Calculations on rhombohedral manganese ruthenium gallium germanide Mn$_2$Ru$_4$GaGe [R$\bar{3}$m] with DFT (r2SCAN) yield a plasma frequency ω$_p$ of 3.04 eV, a square root of the mean-square Fermi velocity of 2.91 ×10⁵ m/s, a ρ$_0$ × λ of 17.0 ×10⁻¹⁶ Ω m², a ħω_p,min of 2.22 eV, an ω$_p$,max of 3.38 eV and a ρ$_{0λ}$ along the best axis of 14.1 ×10⁻¹⁶ Ω m².